Calculated properties

formula  symmetry  system  method  remark  result
ZnSnAsSb  #160  neutral As_Sn center, 28-atom cell, from the pure elements  DFT-PBE  doubtful: it includes the strain energy of another functional's geometry  formation enthalpy 0.47 eV
HfGe2  Cmcm  (001) surface, 5.6 Å film  DFT (r2SCAN)  -  specific surface energy 1.41 J m⁻²